formula, symmetry, case, theory, remark, result
Ag2PdY3, #164, -, hybrid DFT (HSE06), -, lowest zone-center optical phonon frequency (negative if imaginary) 39.24 cm^-1
Ba2Ag6AlGa3, P-6m2, -, DFT (r2SCAN), -, bulk modulus K 59 GPa
Y2AgGa, P4/mmm, on the lattice of Y2CuGa, DFT (r2SCAN), -, resistivity–mean free path product in the basal plane 16.63 10⁻¹⁶ Ω m²; ρ0λ along c 16.46 10⁻¹⁶ Ω m²
BPt2, #194, -, PET-OMat-S (machine-learned potential), without LO-TO splitting, highest optical phonon frequency at Γ 475 cm^-1